{"compound": "one HCl molecule on a suspended 1H-MoS2 monolayer with a MoS₆ vacancy (one Mo plus its six S neighbours)", "system": "in the van der Waals well", "method": "r2SCAN+rVV10", "remark": "the molecule can also react with the sheet", "out-of-plane distance of the mass center from the middle plane of the sheet [Å]": 3.24, "lateral center-of-mass offset from the defect center [Å]": 0.19, "angle between the line from the molecule's Cl to its H and the normal that points away from the sheet [degrees]": 99, "net Bader charge on the molecule [e]": -0.03, "smallest separation between hydrogen in the molecule and sulfur in the sheet [Å]": 2.53, "Cl-H bond length in the molecule [Å]": 1.285}
{"compound": "wurtzite AlN", "space_group": "P63mc", "system": "interstitial N next to interstitial N, charge -1, spin 1/2, about C1 symmetry, nucleus: N with 2 N at 1.33 to 1.43 Å and 2 Al at 1.80 to 2.04 Å, part of the defect, 1.33 Å from the atom with the most spin", "method": "HSE06 hybrid DFT", "p contribution to the site's PAW-sphere spin magnetisation [electrons]": 0.136}
{"compound": "hexagonal boron nitride", "system": "N vacancy paired with a Be-for-B substitution (V_N–Be_B), at the measured lattice, charge +1, spin 1/2, about Cs symmetry, nucleus: N with 3 B at 1.38 to 1.48 Å, 1.38 Å from the atom with the most spin, mean of 2 alike, the lower in isotropic coupling's size of 2 such", "method": "HSE06 hybrid DFT", "remark": "this charge is never the stable one", "¹⁴N HFC principal value Aii (lowest in magnitude) [MHz]": 2.29, "¹⁴N principal hyperfine coupling constant (middle by magnitude) [MHz]": 3.47, "¹⁴N hyperfine A-tensor eigenvalue with the largest absolute value [MHz]": 7.84, "part of the ¹⁴N hyperfine constant a_iso due to core-electron spin polarization [MHz]": -0.71}
{"compound": "a-InGaZnO (In:Ga:Zn = 1:1:2)", "system": "Ga atom (bonded to 4 O; 3.69 Å from the defect) at an O vacancy holding two H (charge +2; as one H on metal and a hydroxyl; the missing O was bonded to 1 In, 1 Ga and 2 Zn; nearest metals Zn at 2.0 Å, Zn at 2.0 Å, In at 2.2 Å, Ga at 2.4 Å and Zn at 3.4 Å)", "method": "LAK on r2SCAN geometries", "remark": "such values missed their lab check; a learned potential made the glass", "⁷¹Ga quadrupolar coupling constant C_Q [MHz]": 11.7}
{"compound": "gas-phase insertion TiCpCl3 + SiF2 → Ti(SiClF2)CpCl2", "method": "ωB97X-D3(BJ)", "reacting Ti-Cl bond length in reactant 1 [Å]": 2.21, "Mayer's bond order for the reacting titanium-chlorine bond in the first-listed reactant": 1.14, "first reactant's Hirshfeld charge on titanium [e]": 0.35}
{"compound": "ScPtGa", "space_group": "Pnma", "system": "(111) top surface, current along [1-10], single crystal with fully diffuse surfaces", "method": "r2SCAN + a Boltzmann size-effect model", "remark": "not checked against measurements; its bulk resistivity comes from a calculation that missed its lab check", "ρ(295 K) of a square wire, w = h = 5 nm [micro-ohm cm]": 44.1, "ρ(295 K) of a square wire, w = h = 10 nm [micro-ohm cm]": 33.6, "ρ(295 K) of a square wire, w = h = 20 nm [micro-ohm cm]": 28.4}
{"compound": "bare β-Ga2O3(010)", "system": "ordered monolayer of the amine C10H6F17N (R-NH2 → RNH2*, R = 1H,1H,2H,2H-perfluorodecyl), 1.46 molecules/nm², 1 per cell", "method": "optB88-vdW on rev-vdW-DF2 geometries", "remark": "not checked against measurements; the uncoated surface has a lower, rebuilt form", "SAM formation energy per molecule vs the unfunctionalized surface and gas-phase precursor (negative if exothermic) [eV]": -3.15}
{"compound": "α-cristobalite SiO2(101) with 4.9 single silanols per nm²", "system": "band of the rock of CH3 bonded to N (mixed with the antisymmetric N-C stretch of CH3 bonded to N; the 2nd highest in wavenumber of 3 such; 8 modes per cell) at the reacting site after the step Zn-O-H* + Hf(NMe2)4 → Zn-O-Hf(NMe2)3* + HNMe2 (earlier: ZnMe2 binds at O-H and loses Me as CH4, then H2O replaces the grafted group's Me with OH, releasing CH4), 1.6 nm² cell", "method": "DFT (PBEsol)", "remark": "not checked against measurements; the product may have lower forms", "IIR per cell (E ⊥ surface) [km/mol]": 14}
{"compound": "SiH3CH3* → CH3* + SiH3* on the (111) face of NiSi, Ni/Si-terminated, with 1.9 Cp nm⁻² preadsorbed", "system": "in-plane cell area 1.54 nm²", "method": "harmonic transition-state theory on optB88-vdW//rev-vdW-DF2", "remark": "the same calculation in rev-vdW-DF2 missed its lab check on clean surfaces' barriers; an adsorbed state may be short-lived; only an estimate, as no saddle converged", "log₁₀ of the forward rate constant kf (s⁻¹) at 200 °C": -1.1, "log₁₀ of the forward rate constant kf (s⁻¹) at 300 °C": 0.9, "log₁₀ of the forward rate constant kf (s⁻¹) at 400 °C": 2.3}
{"compound": "cubic Si (silicon)", "space_group": "Fd-3m", "system": "Ta interstitial at the 90° Shockley partial dislocation, Burgers vector 1/6⟨112⟩, line along ⟨110⟩, glide plane (111), core structure: glide set, with the single-period reconstruction, one defect per 15.4 Å of line", "method": "r2SCAN meta-GGA", "remark": "not checked against measurements", "core-site defect level (+1/0) above bulk Ev [eV]": 0.33, "(+2/+1) transition level above the bulk valence band maximum for the defect in bulk material [eV]": 0.13, "(+1/0) transition level above the bulk valence band maximum for the defect in bulk material [eV]": 0.27, "(0/-1) transition level above the bulk valence band maximum for the defect in bulk material [eV]": 0.65}
{"compound": "amorphous InGaZnO4 slab, bare before 1.7 HCl per nm² were added", "system": "recoil ejection of Cl from the surface, outward normal impulse on the chlorine atom, bound to 1 surface gallium atom and recessed 0.61 Å from the highest atom, 1.16 nm² simulation cell at 0 K", "method": "r2SCAN molecular dynamics", "remark": "not checked against measurements; a learned potential made the glass", "estimated outward kinetic energy Ek retained by the chlorine atom after ejection by a recoil of 5.158 eV [eV]": 0.14, "estimated outward kinetic energy Ek retained by the chlorine atom after ejection by a recoil of 6.391 eV [eV]": 1.59}
{"compound": "GaN(0001) with 75% OH and 25% H2O on the top-layer Ga sites", "system": "C atom (in C2H6Al; bonded to 3 H and Al; one of 2 alike) of the adsorbed product of the step O-H* + AlMe3 → O-AlMe2* + CH4, coverage = 0.95/nm2", "method": "r2SCAN ΔSCF on r2SCAN+rVV10 geometries", "remark": "its lab check passed, but had no case like this; the slab has an unscreened polarization field; the surface is metastable, as it has a lower form; the slab's own field lowers the top's lines by roughly 0.2 eV against the substrate's; the product may have lower forms", "C 1s BE (vs. E_vac of the adsorbate-free surface, one-point calibration to experiment) [eV]": 287.89}
{"compound": "SiH3N(CH2)(CH3) + NH3 abstraction channel of the gas-phase SiH3N(CH3)2 + NH2 reaction", "method": "r2SCAN-D4//ωB97X-D3(BJ)", "enthalpy change from reactants to products at 298 K [kJ/mol]": -65.3}
{"compound": "cubic gallium(III) arsenide", "system": "Ga vacancy paired with a S-for-As substitution (V_Ga–S_As), net magnetization 2 μB (q = 0), 1 μB (q = -1)", "method": "HSE06 hybrid DFT", "remark": "the spin is unsure; from an extrapolated curve; such values missed their lab check", "reorganization energy in charge state 0, from the optimized geometry of charge state -1 [eV]": 0.14, "Huang–Rhys factor for lattice relaxation after the charge-state change -1 → 0, evaluated in charge state 0": 12}
{"compound": "the reaction CH3CH(CH3)OH* → CH3CH(CH2)OH* + H* on Mo(110) precovered with 1.1 PhMe per nm²", "system": "1.75 nm² cell", "method": "optB88-vdW//rev-vdW-DF2", "remark": "the same calculation in rev-vdW-DF2 missed its lab check on clean surfaces' barriers; any barrier to entering the layer is left out", "ETS relative to the gas-phase reactant [eV]": -0.16}
{"compound": "hydroxylated α-Al2O3(0001) surface with 15.3 bridging OH groups per nm²", "system": "surface O atom (bonded to 2 Al, and to Al of the adsorbate; accepting an H bond from O; level with the adsorbate-free surface's top heavy atom) beside the adsorbed product of the step O-AlMe(OiPr)* + O3 → O-AlMe(OCMe2-OOOH)* (earlier: AlMe2(OiPr) monomer binds at O-H and loses Me as CH4), coverage = 0.73/nm2", "method": "r2SCAN ΔSCF on r2SCAN+rVV10 geometries", "remark": "its lab check passed, but had no case like this; the product may have lower forms", "O 1s BE (vs. E_vac of the adsorbate-free surface, one-point calibration to experiment) [eV]": 533.93, "binding energy offset of the oxygen 1s photoemission peak from the substrate's own peak [eV]": -0.31, "initial-state term of ΔEB(O 1s) relative to the substrate line [eV]": -0.57, "final-state relaxation term in BE(O 1s) − BE(substrate O 1s) [eV]": 0.26}